Calculated properties

| Compound | Space group | Case | Theory | Remark | Result |
|---|---|---|---|---|---|
| VW3O8 | Imm2, #44 | - | HSE | - | computed E_gap 0.0 eV |
| CaNiO2 | P4/mmm, #123 | P = 4 GPa | HSE | doubtful | computed smallest valence-to-conduction band gap at the same k-point 2.540 eV; largest single-site spin moment (m_max) 0.001 Bohr magnetons |
| RuPtPdCu | F-43m, #216 | - | HSE | doubtful: it includes the strain energy of another functional's geometry | formation energy 0.0 eV atom⁻¹ |
| Ba2Au3Sn4As | P-4m2, #115 | - | PET-MAD-S 1.6 (machine-learned potential) | - | polycrystalline shear modulus in the Voigt-Reuss-Hill approximation 18.82 GPa; modulus of elasticity (Hill average) 50.98 GPa; elastic constant C11 82.90 GPa; elastic constant C12 41.00 GPa; elastic constant C13 49.70 GPa; elastic constant C33 79.17 GPa |
| SrPd3Cu2 | P6/mmm, #191 | - | HSE | doubtful: it includes the strain energy of another functional's geometry | formation energy -0.5 eV atom⁻¹ |
| Ti5Se4 | I4/m, #87 | P = 7.5 GPa | r²SCAN | - | ΔV/V0 -6.832 % |
| TiNb6Pb | Amm2, #38 | - | r²SCAN | - | computed E_gap 0.0 eV |
| Ge6SSeTe4 | P-3m1 | - | GGA-PBEsol | - | volume per atom 24 Å³ per atom |
| MnPdPtO6 | P-31c, #163 | spins antiparallel between neighbouring (0001) planes | rev-vdW-DF2 | - | largest single-site spin moment (m_max) 2.739 Bohr magnetons; energy referenced to the solution from a ferromagnetic initial guess 0.48 meV per Mn atom |
| RuZr5N5 | C2/m, #12 | - | r²SCAN | - | lattice parameter a 10.07 angstrom; lattice parameter b 4.617 angstrom; c lattice constant 6.418 angstrom; ρ 7.388 g/cc; avg. NN distance rNN 2.213 angstrom; angle β between the conventional lattice vectors a and c 109.0 ° |
| CrCo4 | I4/m, #87 | - | MACE-MPA-0 (machine-learned potential) | without LO-TO splitting | highest-frequency Γ mode without LO–TO splitting 216 cm^-1 |
| MgTiCl6 | P3, #143 | - | HSE | - | volume per atom 25 Å³ per atom |